First-principles data

[HSE] orthorhombic terbium(III) selenide (Fddd, orthorhombic) (remark: 4f levels left out): calculated lowest direct bandgap = 2.10 eV
[r2SCAN+rVV10, against HSE06's band edges] tetragonal SnMgCu2Te4 (I-42m, tetragonal), Ni replacing Cu: deepest defect level measured from the nearest band edge = 0.38 eV, donor CTL below the CB minimum = 0.55 eV, acceptor energy level EA measured from the top of the valence band = 0.89 eV, classical energy barrier to non-radiative capture at the defect = 0.69 eV, acceptor-related photoluminescence band maximum ħω_max = 0.47 eV
[r²SCAN] tetragonal TlRu2As2 (I4/mmm, tetragonal): heat of formation = -0.2 eV atom⁻¹
[HSE06+D3] orthorhombic AlLiRb2As2 (Ibam, orthorhombic): net magnetization = 0.0 μ_B/atom
[r²SCAN] orthorhombic Ni2Zr3Si3 (Cmcm, orthorhombic): rigidity modulus = 100 GPa, Young's modulus E = 250 GPa
[r²SCAN] monoclinic Zn19Rh16V4Ge (Pm, monoclinic): rigidity modulus = 69 GPa, Young's modulus E = 183 GPa
[r²SCAN] tetragonal Sn2Ni4Sm (I4/mcm, tetragonal): mass density = 9.10 g/cm^3, decomposition energy (negative if stable) = -3 meV atom⁻¹, electronic DOS g(EF) = 0.58 per eV per atom
[r2SCAN+rVV10] trigonal GaLi3C3 (P-3m1, trigonal): maximum on-site magnetic moment = 0.05 μB, μ_0M_s = 0.05 T, abs(P(EF)) = 27 %
[r²SCAN] tetragonal MoNbTi (I4mm, tetragonal), (001) slab: surface formation energy = 1.9 J/m^2
[r²SCAN] rhombohedral Hf5Mg3O13 (R-3, rhombohedral): net magnetization = 0.0 μ_B/atom
[r²SCAN] triclinic IrY14Na2O14I19 (P-1, triclinic): cell volume per atom = 27 Å³/atom
[r2SCAN+rVV10] orthorhombic OsTeS (Pbca, orthorhombic): mass density = 10.34 g/cm^3, decomposition energy (negative if stable) = 79 meV atom⁻¹, cohesive energy = 4.99 eV atom⁻¹